Calculated properties

Crystal & Space group & Case & Theory & Remark & Result \\
\hline
NaAs & P4/mmm, no. 123 & - & LAK & - & DOS within ~0.2 eV of EF 0.259 states/eV per atom; Fermi velocity averaged over the Fermi surface 12.68 10⁵ m/s \\
TiWZn6 & P4/mmm, no. 123 & +2% biaxial strain parallel to (001) & DFT-PBE & - & DOS within ~0.2 eV of EF 0.368 states/eV per atom \\
LiNi4Au2Cd & Pmmm & - & DFT (LDA) & doubtful & DOS within ~0.2 eV of EF 0.899 states/eV per atom \\
TiTaCN & R3m, no. 160 & - & DFT (LDA) & - & DOS within ~0.2 eV of EF 0.322 states/eV per atom; Fermi velocity averaged over the Fermi surface 6.923 10⁵ m/s \\
WZrSe4 & P-6m2, no. 187 & at the lattice parameters of WMoSe4 & PBE+D3(BJ) & - & DOS within ~0.2 eV of EF 0.363 states/eV per atom \\
Hf4ZrN5 & R-3m & - & DFT-PBEsol & - & DOS within ~0.2 eV of EF 0.315 states/eV per atom \\
RuCo & R-3m, no. 166 & - & DFT (LDA) & - & DOS within ~0.2 eV of EF 1.331 states/eV per atom; Fermi velocity averaged over the Fermi surface 4.154 10⁵ m/s; largest on-site spin moment 0.000 μ_B \\
body-centered cubic ruthenium metal & - & - & LAK & - & DOS within ~0.2 eV of EF 1.701 states/eV per atom; Fermi velocity averaged over the Fermi surface 4.124 10⁵ m/s \\
LiGeSi & R3m, no. 160 & - & DFT-PBEsol & - & DOS within ~0.2 eV of EF 0.287 states/eV per atom; Fermi velocity averaged over the Fermi surface 7.689 10⁵ m/s \\
ordered Co2Hf0.5Zr0.5Si2 & C2/m, no. 12 & +0.75% biaxial strain parallel to (100) & DFT-PBEsol & - & DOS within ~0.2 eV of EF 0.564 states/eV per atom \\
titanium monoxide (TiO) & P6_3/mmc, no. 194 & - & WC & - & DOS within ~0.2 eV of EF 0.183 states/eV per atom; Fermi velocity averaged over the Fermi surface 1.979 10⁵ m/s; energy per atom referenced to the C2/m structure 51.85 meV atom⁻¹ \\
TaNbC2 & Imm2 & - & DFT-PBEsol & - & DOS within ~0.2 eV of EF 0.812 states/eV per atom; Fermi velocity averaged over the Fermi surface 3.273 10⁵ m/s; shear modulus (VRH average) 127.6 GPa; E_Hill 335.1 GPa; νH 0.313; polycrystalline longitudinal elastic wave velocity vl 6.561 km/s \\